[r2SCAN+rVV10] WF6 on fluorinated α-Al2O3(0001) with 5.1 nm⁻² terminal F and 5.1 nm⁻² bridging F, coverage 0.73 × 10¹⁴ cm⁻², molecular state: shortest bond from adsorbate W to surface F = 2.19 Å, shortest bond from adsorbate F to surface Al = 1.82 Å, largest change in W-F bond length on adsorption = 0.256 Å